Simulation summary

crystal	case	functional	remark	log10 of the net rate per site in s⁻¹ at 150 °C, ignoring competing reactions	log10 of the net rate per site in s⁻¹ at 250 °C, ignoring competing reactions	log10 of the net rate per site in s⁻¹ at 350 °C, ignoring competing reactions
W(110) with a (2×1) array of threefold-coordinated O adatoms at a coverage of 0.5 ML	reaction Ru(EtCp)2 → C14H17Ru* + H* (by C-H scission, on the surface's metal atoms; Ru(EtCp)2 = bis(ethylcyclopentadienyl)ruthenium) at a full inhibitor layer of aniline (bound by aniline → C6H6N* + ½ H2; 3.5 per nm²), 1.70 nm² cell, gas at 10 Pa	transition-state theory on rev-vdW-DF2//r2SCAN+rVV10	not checked against measurements; an unconfirmed saddle; assumes that the H is carried off; the inhibitors move aside, over an unknown barrier; with estimated vibrations	-25.7	-20.9	-17.7